Task: estimate the r2SCAN meta-GGA result for CaN in C2/m.
Answer: elastic tensor component C11 94.0 GPa, elastic tensor component C12 18.7 GPa, elastic tensor component C13 36.0 GPa, elastic tensor component C22 127 GPa, elastic tensor component C23 31.0 GPa and elastic tensor component C33 142 GPa